Computed values

| Formula | Case | Method | Remark | Result |
|---|---|---|---|---|
| amorphous InGaO_x (In/Ga = 3/1) | In atom (neighbours O at 2.12, 2.15, 2.18, 2.26 and 2.34 Å; H at 1.90 Å; nearest metal In at 3.22 Å; 1.9 Å from the defect) at two interstitial H from a split H2 (charge 0; as one H on metal and a hydroxyl; the metals nearest to either H are In at 1.9 Å, In at 2.4 Å, Ga at 2.4 Å, In at 2.5 Å and In at 2.9 Å) | LAK ΔSCF on r2SCAN geometries | not checked against measurements; a learned potential made the glass | ΔE_B(In 3d) with respect to the pristine-film In average -0.03 eV |
| half-monolayer O on Mo(110), (2×1) structure with O in threefold-coordinated hollow sites | one impact of a neutral 50 eV Ar atom, incident along the normal, on a line that passes 0.97 Å from Mo 0.1 Å below the top and 1.70 Å from Mo at the top, slab at 0 K, at the moment of the greatest force on the projectile | r2SCAN+rVV10 on r2SCAN geometries | not checked against measurements; one trajectory, not a mean | relative potential energy (reference: substrate at rest, projectile far from the surface) 24.13 eV |
| polar Pca2₁ phase of Hf0.5Zr0.5O2 with 6.25 cat.% Al and 6.25 cat.% Ta | Hf14Zr14Al2Ta2O64 SQS (one configuration), (001) film strained biaxially by 0%, collective polarization reversal, anions crossing the cation planes, Pbcm-mediated | HSE06 on r2SCAN+rVV10 geometries | not checked against measurements | energy barrier for polarization reversal 181.7 meV per formula unit |
| CaO:Zn (rock salt, 4 Zn_Ca in 16 f.u.) | P1, one SQS, σ_ij = 0 | r2SCAN+rVV10 | not checked against measurements; functionals give different space groups | effective coordination number (ECN) of zinc 5.5; max. Zn displacement from ideal site 0.26 Å; max. O displacement from ideal site 0.22 Å |